Computed values

crystal, space group, case, theory, remark, "distance from the Si atom to its nearest neighbour, P (charge +4) [Å]", "distance from the Si atom to its nearest neighbour, P (charge 0) [Å]", "distance from the Si atom to its nearest neighbour, Ga (charge -2) [Å]"
Ga3AlP4, P-43m, "interstitial Si, an ordered alloy", r²SCAN, the guest may have taken a host atom's site, 2.25, 2.26, 2.32